{"compound": "Cl impurity at the Σ7 (321)[-111] symmetric tilt grain boundary of face-centered cubic Cu", "system": "one solute per 0.96 nm² of GB, occupying the most loosely packed Cu site", "method": "DFT (r2SCAN)", "remark": "this method missed its lab check", "segregation energy from a substitutional site in bulk Cu (negative if bound) [eV]": -0.93}
{"compound": "the reaction CH3CH2C(O)CHCHCCHCH* → CH3CH2C(O)CCHCCHCH* + H* on Mo(110)", "method": "r²SCAN+rVV10//rev-vdW-DF2", "remark": "not checked against measurements", "reaction energy (each species adsorbed separately) [eV]": -0.62}
{"compound": "process VO(NH2)3(g) + e⁻ → V(NH2)3(g) + O⁺(g) + 2e⁻", "method": "B2GP-PLYP-D3(BJ)//ωB97X-D3(BJ)", "remark": "not checked against measurements", "thermochemical threshold energy at 0 K [eV]": 20.69}
{"compound": "diamond cubic silicon", "system": "O-N pair (O_i–N_Si), charge 0, C1 symmetry, local vibrational mode: the 2nd highest of 4", "method": "DFT (r2SCAN)", "isotope shift of the harmonic wavenumber (¹⁵N in place of ¹⁴N at the defect's N) [cm-1]": -19.4}
{"compound": "the reaction cyclo[CH2CH2CH2CH2CH2CH]* → cyclo[CH2CH2CH2CH2CHCH]* + H* on Al-terminated γ-TiAl(110)", "method": "optB88-vdW//rev-vdW-DF2", "remark": "not checked against measurements", "reaction energy (each species adsorbed separately) [eV]": -0.10}
{"compound": "Ge", "space_group": "Fd-3m", "system": "interstitial N at the 30° Shockley partial, Burgers vector 1/6⟨112⟩, line along ⟨110⟩, glide plane (111), core structure: glide set, with its core atoms paired along the line, one defect per 16.1 Å of line", "method": "dielectric-dependent r²SCAN hybrid on r²SCAN geometries", "remark": "the same calculation in r2SCAN missed its lab check in Si; an electronic state is unsure", "binding energy to the dislocation (positive if they attract, charge -1) [eV]": 1.61}
{"compound": "gas-phase ion-pair formation e⁻ + GeMe(NH2)3 → Ge(NH2)3⁺ + CH3⁻ + e⁻", "method": "ωB97M-V//ωB97X-D3(BJ)", "remark": "not checked against measurements", "thermochemical threshold energy at 0 K [eV]": 9.30}
{"compound": "bare a-HfO2", "system": "reaction SiMe3(NMe2) → SiMe3* + NMe2* (dissociative adsorption), 1.19 nm² surface cell", "method": "RPBE//r²SCAN+rVV10", "remark": "r2SCAN+rVV10 missed its lab check on barriers; one patch of a glass that a learned potential made", "activation barrier (from the adsorbed state) [eV]": 1.16, "transition-state energy (relative to the separated reactants) [eV]": 1.35, "reverse barrier [eV]": 1.76, "overall barrier (largest rise from any state to a later one) [eV]": 1.35}
{"compound": "w-GaN:Sc with Sc at 41.7% of cation sites", "system": "(0001) film, -3% biaxial strain, one Ga28Sc20N48 SQS, lowest-barrier unconstrained switching path found, 48 f.u.", "method": "DFT-PBEsol", "remark": "not checked against measurements", "switching barrier [meV per formula unit]": 78.2}
{"compound": "a-InGaZnO (In:Ga:Zn = 2:1:1)", "system": "Zn atom (bonded to 4 O at 1.95 to 2.08 Å), quenched structure 6, no defects", "method": "LAK on r²SCAN geometries", "remark": "such values missed their lab check; a learned potential made the glass", "quadrupole coupling C_Q of ⁶⁷Zn [MHz]": 50.1}
{"compound": "4H-silicon carbide", "system": "vacancy-P pair (V_C–P_C), 4H polytype, charge +2, spin 1/2, on the quasi-cubic site of C and the quasi-cubic site of C, about C1 symmetry, nucleus: C with 4 Si at 1.87 to 1.90 Å, 4.96 Å from the atom with the most spin, mean of 2 alike", "method": "hybrid DFT (HSE06)", "isotropic ¹³C hyperfine coupling a [MHz]": 23.4, "axial ¹³C hyperfine coupling b (A∥ = a + 2b) [MHz]": 3.35, "net spin on the atom (in its Voronoi cell) [electrons]": 0.033, "net s spin on the atom (in its PAW sphere) [electrons]": 0.004, "net p spin on the atom (in its PAW sphere) [electrons]": 0.017}
{"compound": "low-density a-InGaZnO4 model with ρ = 4.75 g·cm⁻³", "system": "O atom (bonded to 2 In and 1 Ga at 1.84 to 2.14 Å), quenched structure 7, no defects", "method": "LAK on r²SCAN geometries", "remark": "such values missed their lab check; a learned potential made the glass", "quadrupole coupling C_Q of ¹⁷O [MHz]": 4.37}
{"compound": "Al(CH3CH(CH2)CH3)2(Me-amd)* on Al–Co-terminated CoAl(110)", "system": "Me-amd: N,N'-dimethylacetamidinate", "method": "rev-vdW-DF2", "remark": "the program warned about an electronic state", "zero-point energy change on adsorption [eV]": -0.04, "net Bader charge on the adsorbate [e]": -0.27, "work function change on adsorption (one adsorbate per 1.6 nm²) [eV]": -0.88, "highest harmonic wavenumber of the adsorbate [cm-1]": 3077}
{"compound": "clean Si(001)-2×1, with its top layer of P", "system": "neutral Sn atom on Si's site, 2.36 nm² cell", "method": "r²SCAN+rVV10", "remark": "includes a rearrangement of the surface", "Hirshfeld charge of the Sn atom (in the third atomic layer (under a dimer row)) [e]": 0.05}
{"compound": "gaseous TiCl3(NCO)⁺", "system": "doublet, cation of: trichloro(isocyanato)titanium", "method": "ωB97X-D3(BJ)", "Hirshfeld charge on the Ti atom [e]": 0.57, "least positive Hirshfeld charge on one Cl atom [e]": 0.01, "most positive Hirshfeld charge on one Cl atom [e]": 0.03, "Hirshfeld charge on the isocyanato ligand [e]": 0.37, "Hirshfeld spin population on the Ti atom": -0.01, "lowest Hirshfeld spin population on one Cl atom": 0.01}
{"compound": "surface decomposition of SiFI3* to SiFI2* + I* on the Si termination of Mo3Si(110)", "method": "rev-vdW-DF2", "remark": "the barrier may be too low, as DFT didn't follow the whole path", "Si-I distance in the transition state (breaking bond) [Å]": 3.37, "magnitude of the transition state's imaginary frequency (rigid slab) [cm-1]": 37, "net Bader charge on the adsorbate in the transition state [e]": -0.64, "zero-point correction to the forward barrier [eV]": -0.01}